Calculated properties

Hf<sub>6</sub>MoAl (space group I4/mmm, tetragonal), (100)-oriented surface, slab thickness = 4.5 Å
functional: MACE-MPA-0 (machine-learned potential)
E<sub>surf</sub>: 1.56 J/m²

Ag<sub>2</sub>ClF<sub>2</sub> (space group Fddd, orthorhombic), (001)-oriented surface, slab thickness = 9.5 Å
functional: optB88-vdW
E<sub>surf</sub>: 0.41 J/m²

Pd4Au (space group Immm), (001) surface, 6.9 Å film
functional: SevenNet-0 (machine-learned potential)
E<sub>surf</sub>: 1.57 J/m²

3R-ScCuO<sub>2</sub>, (11-20)-oriented surface, slab thickness = 6.4 Å
functional: PET-OMAD-S+D3(BJ) (machine-learned potential)
E<sub>surf</sub>: 1.43 J/m²

TiCuB (space group Cmcm), (001) surface, 7.5 Å film
functional: MS1
remark: doubtful: it includes the strain energy of another functional's geometry
E<sub>surf</sub>: 2.90 J/m²

BaSn<sub>2</sub>Te<sub>3</sub> (space group P-3m1, trigonal), (11-20)-oriented surface, slab thickness = 9.2 Å
functional: PET-OMat-S (machine-learned potential)
E<sub>surf</sub>: 0.20 J/m²

Rh2O3(II)-type Fe<sub>2</sub>O<sub>3</sub>, (100)-oriented surface, slab thickness = 6.9 Å
functional: rigid-ion Morse (force field)
E<sub>surf</sub>: 3.44 J/m²
experiment: Fe2O3 (haematite, R-3c): mean surface energy 1.357 J/m² (surface free energy in vacuo)

PtPd4Cu4 (space group I4/mmm), (001) surface, 5.6 Å film
functional: PET-OMAD-S (machine-learned potential)
E<sub>surf</sub>: 1.82 J/m²